Simulation summary

monoclinic As1 S1 (C2/c, #15), at 3 GPa by HSE06+D3(BJ) => theoretical minimum vertical band gap 1.836 eV, reciprocal of the direction-averaged inverse hole effective mass 0.578 m_e
orthorhombic Fe1 Ir3 (Cmcm, #63) by DFT (PBEsol) => magnetization M 0.00 μB/atom